1. monoclinic ZrW3O8 (space group Cm): MACE-MPA-0 (machine-learned potential) (remark: doubtful: it relaxed to a cell whose proportions differ from the given one's by over 8%; without LO-TO splitting) highest zone-center phonon 730 cm-1
2. triclinic C46H54Si2 (space group P-1): rVV10 (remark: without LO-TO splitting) highest zone-center phonon 3135 cm-1